compound	system	theory	remark	result
GaP (gallium monophosphide)	Zr on the Ga site (Zr_Ga), charge state +1, free-carrier scattering neglected, defect concentration 1 × 10²⁰ cm⁻³	HSE06 (partly with r²SCAN force constants) + T-matrix and Boltzmann transport	the same calculation in r2SCAN missed its lab check on dopants that give free carriers; the defect's scattering is probably a little low; from a small supercell, whose images affect the defect strongly	average rate of phonon scattering by defects at 0.5 THz 0.035 ns⁻¹; average rate of phonon scattering by defects at 1 THz 0.65 ns⁻¹; average rate of phonon scattering by defects at 1.5 THz 4.7 ns⁻¹; average rate of phonon scattering by defects at 2 THz 33 ns⁻¹; average rate of phonon scattering by defects at 3 THz 86 ns⁻¹
reaction Ti(CH3CH(CH3)O)3(NH2)* → Ti(CH3CH(CH3)OH)(CH3CH(CH3)O)2(NH)* on N/Ti-terminated TiN(100)	-	harmonic transition-state theory on RPBE//rev-vdW-DF2	no saddle, and the path may rise further	decadic logarithm of the forward rate coefficient in s⁻¹ at 200 °C -1.7; decadic logarithm of the forward rate coefficient in s⁻¹ at 300 °C 0.9; decadic logarithm of the forward rate coefficient in s⁻¹ at 400 °C 2.8; log10 of the reverse rate constant in s⁻¹ at 300 °C 12.6